When Cu$_{3}$Mg [I4/mmm] is calculated with r²SCAN+D3(BJ), the mean density of states in a window of roughly ±0.2 eV centred on E$_{F}$ is 0.283 states/eV per atom and the average electron speed at the Fermi level is 11.15 10⁵ m/s.
We ran LDA (VWN) on HfNb [Fd$\bar{3}$m] and found that its mean density of states in a window of roughly ±0.2 eV centred on E$_{F}$ is 1.690 states/eV per atom and its average electron speed at the Fermi level is 4.162 10⁵ m/s.
We ran DFT (LDA) on Pt$_{8}$Ta [I4/mmm] and found that its mean density of states in a window of roughly ±0.2 eV centred on E$_{F}$ is 0.874 states/eV per atom.
When SiZr$_{3}$ [I4/mmm] is calculated with DFT (PBEsol), the mean density of states in a window of roughly ±0.2 eV centred on E$_{F}$ is 1.023 states/eV per atom, the average electron speed at the Fermi level is 3.100 10⁵ m/s, the direction-averaged Drude plasma frequency is 4.355 eV, the unscreened plasma energy in the basal plane is 4.635 eV, the Drude plasma energy ħω_p along the c axis is 3.733 eV and the direction-averaged ρλ is 11.06 10⁻¹⁶ Ω m².
We ran hybrid DFT (HSE06) on Cu6Si2N [Fm-3m] (remark: doubtful) and found that its mean density of states in a window of roughly ±0.2 eV centred on E$_{F}$ is 0.360 states/eV per atom.
We ran DFT (PBEsol) on ZrTiCSe [P-6m2] and found that its mean density of states in a window of roughly ±0.2 eV centred on E$_{F}$ is 0.239 states/eV per atom, its G$_{VRH}$ is 119.0 GPa, its VRH Young's modulus is 289.2 GPa, its elastic constant C$_{11}$ is 300.2 GPa, its elastic constant C$_{12}$ is 90.20 GPa and its elastic constant C$_{13}$ is 106.1 GPa.
We ran hybrid DFT (HSE06) on NiScZn$_{4}$ [P$\bar{6}$m2] and found that its mean density of states in a window of roughly ±0.2 eV centred on E$_{F}$ is 0.341 states/eV per atom.
When GeMn$_{2}$Pt [P4/mmm] (ε = -3.6% along [100], all other strain components zero) is calculated with WC, the mean density of states in a window of roughly ±0.2 eV centred on E$_{F}$ is 0.784 states/eV per atom, the average electron speed at the Fermi level is 2.502 10⁵ m/s, the near-E$_{F}$ spin polarization is -29.83 % and the largest local spin magnetic moment μ$_{spin}$ is 3.024 μ_B.
We ran SCAN+rVV10 on VWS2Se2 [Cm] (on the lattice of MoWS2Se2) and found that its mean density of states in a window of roughly ±0.2 eV centred on E$_{F}$ is 0.463 states/eV per atom.
When BaInPdZn [R3m] is calculated with HSEsol, the mean density of states in a window of roughly ±0.2 eV centred on E$_{F}$ is 0.470 states/eV per atom and the average electron speed at the Fermi level is 5.479 10⁵ m/s.
We ran hybrid DFT (HSE06) on InGa3P3Sb [R3m] and found that its mean density of states in a window of roughly ±0.2 eV centred on E$_{F}$ is 0.062 states/eV per atom.
We ran HSE12s on AgCs$_{3}$Te [P6$_{3}$/m] (remark: doubtful) and found that its mean density of states in a window of roughly ±0.2 eV centred on E$_{F}$ is 0.342 states/eV per atom.
When AlCu$_{6}$Rh [P4/mmm] is calculated with WC (remark: doubtful), the mean density of states in a window of roughly ±0.2 eV centred on E$_{F}$ is 0.280 states/eV per atom.
We ran r²SCAN+SOC on ordered Ca$_{0.2}$Sr$_{0.8}$ [R$\bar{3}$m] and found that its mean density of states in a window of roughly ±0.2 eV centred on E$_{F}$ is 1.530 states/eV per atom.
We ran rev-vdW-DF2 on AgCu$_{3}$Nb$_{6}$ [Amm2] (-2.25% biaxial strain parallel to (010)) and found that its mean density of states in a window of roughly ±0.2 eV centred on E$_{F}$ is 0.591 states/eV per atom.
When RuSnZr [P$\bar{6}$2m] (at the lattice parameters of ZrRuAl) is calculated with hybrid DFT (HSE06), the mean density of states in a window of roughly ±0.2 eV centred on E$_{F}$ is 0.402 states/eV per atom, the near-E$_{F}$ spin polarization is 14.66 % and the largest local spin magnetic moment μ$_{spin}$ is 0.407 μ_B.